Computed values

Task: estimate the PET-OMat-S (machine-learned potential) result for SiTe2 (P63/mmc, no. 194) (remark: doubtful: it includes the strain energy of another functional's geometry).
Answer: energy relative to the 1T phase 208.3 meV per atom

Task: estimate the TM result for TiSe2 (P63mc) (remark: doubtful: it includes the strain energy of another functional's geometry).
Answer: energy relative to the 1T phase 6.84 meV per atom